First-principles data

Calculations on zinc incorporated on the silver sublattice (ZnAg) (site 3 of 3) in dyscrasite (Ag3Sb) (space group Pmm2) (doped with 4.17% zinc) with r²SCAN yield a density of states within about 0.4 eV of the Fermi energy of 0.281 states/eV per atom.
Calculations on silicon incorporated on the arsenic sublattice (SiAs) (next to 4 Nb and 2 Ta) in TaNb5As3P3 (space group Cm) (doped with 11.1% silicon) with GGA-PBEsol yield a density of states within about 0.4 eV of the Fermi energy of 0.285 states/eV per atom.
Calculations on WMoSe2Te2 (space group Pm) with rev-vdW-DF2 (remark: doubtful: the average over energy may be far from the value at the Fermi level itself, and can even change the other way) yield a density of states within about 0.4 eV of the Fermi energy of 0.306 states/eV per atom.
With r²SCAN, we obtain for palladium incorporated on the ruthenium sublattice (PdRu) in BiRuO3 (space group R3c) (doped with 12.5% palladium) a density of states within about 0.4 eV of the Fermi energy of 0.520 states/eV per atom.
With GGA-PBE, we obtain for a neutral nitrogen interstitial (N(i)) in WMo3N4 (space group P-3m1) (32-site supercell) a density of states within about 0.4 eV of the Fermi energy of 0.392 states/eV per atom.
With PBE+D3, we obtain for GaAlSb2 (space group C2/m) (remark: doubtful) a density of states within about 0.4 eV of the Fermi energy of 0.396 states/eV per atom.
Calculations on nitrogen incorporated on the oxygen sublattice (NO) (next to 2 Ru) in Sr2TiRuO6 (space group P4/mmm) (1-in-24 replacement) with GGA-PBEsol (remark: doubtful: the average over energy may be far from the value at the Fermi level itself, and can even change the other way) yield a density of states within about 0.4 eV of the Fermi energy of 0.294 states/eV per atom.
Calculations on ScTiN2 (space group P4/mmm) with rSCAN yield a density of states within about 0.4 eV of the Fermi energy of 0.274 states/eV per atom.
With TPSS, we obtain for CoNiAl2 (space group P4/mmm) a density of states within about 0.4 eV of the Fermi energy of 0.439 states/eV per atom, a spin polarization near the Fermi level of 18.23 % and a maximum spin magnetic moment on a single atom of 0.592 μ_B.
Calculations on neutral antisite germanium on the silicon sublattice (GeSi) (site 2 of 2) in SnSiGe2 (space group R3m) (32-site supercell) with LAK yield a density of states within about 0.4 eV of the Fermi energy of 0.039 states/eV per atom.
With optB86b-vdW, we obtain for Ti2CN (space group R-3m) a density of states within about 0.4 eV of the Fermi energy of 0.315 states/eV per atom.
With SCAN, we obtain for a neutral boron-site vacancy (VB) in AlB2-type HfB2 (24-site supercell) a density of states within about 0.4 eV of the Fermi energy of 0.229 states/eV per atom.